Calculated properties

Cd4Hg2S5Te (space group P3m1) by PET-MAD-S 1.6+D3(BJ) (machine-learned potential) (remark: without LO-TO splitting) => highest-frequency Γ mode without LO–TO splitting 297 cm^-1
Sn3N4 (space group I-43d) by PBEsol (remark: without LO-TO splitting) => highest-frequency Γ mode without LO–TO splitting 700 cm^-1
CoAl3 (space group P4/mmm), +1.6% biaxial strain in the (001) plane by PBEsol => computed energy gap 0.00 eV
Sn4ZnS5 (space group I4/mmm), on the lattice of Sn4ZnSe5 by r²SCAN => computed smallest direct gap 1.322 eV
ordered RuGe0.75Si0.25 (space group R3), -1.5% biaxial strain in the (0001) plane by PBE0@PBE (remark: doubtful: the step to a band edge, which was taken from another method's bands, may not hold here) => computed energy gap 0.74 eV
Sc2CaHfO6 (space group R-3), at 3 GPa by PET-OMat-S (machine-learned potential) => V/N 13.3 Å3/atom
Cd3Zn2S3Se2 (space group Cm), +2.25% shear strain between [001] and [010] by PET-OMAD-S (machine-learned potential) => strain energy 0.667 meV per atom, tangential stress 0.401 GPa
ordered In0.75Ga0.25P (space group P-43m), -3.6% uniaxial strain along [110] by PBE+D3(BJ) => V/N 23.9 Å3/atom
V2S5 (space group Cmmm) by PBE => V/N 22.0 Å3/atom
InNbC2 (space group P63mc) by PBEsol => a-axis length 3.562 Å, length of lattice vector c 10.96 Å, ρ 6.387 g/cm^3, average nearest-neighbour interatomic distance 2.050 Å, shortest bond length from In to its first coordination sphere 2.187 Å, largest In–ligand distance in the first coordination shell 2.296 Å
In3Al3Sb3PAs2 (space group Cm), at 0.5 GPa by PBEsol => V/N 27.6 Å3/atom
CuGa5S8 (space group P-42m) by LDA => computed energy gap 0.90 eV; vs experiment: CuGa5S8 (amorphous): band gap 2.0 eV (film, spray pyrolysis)
Na4AsBr (space group I4/mmm), -1% biaxial strain in the (001) plane by SCAN => V/N 27.6 Å3/atom
TaZrCN (space group P3m1) by PBEsol => V/N 11.7 Å3/atom
Ag3Cu3Sn2 (space group Pm), +2% uniaxial strain along [001], other dimensions held by PBE => density of electronic states g(E) within roughly 0.2 eV on either side of the Fermi level 0.264 states/eV per atom, strain energy 2.288 meV per atom, uniaxial tensile stress (negative in compression) 1.973 GPa
4H-SiC (space group P63mc) by GW (G0W0@PBE) => computed smallest direct gap 4.332 eV; vs experiment: SiC (3C, F-43m): smallest direct gap 6.0 eV (298 K)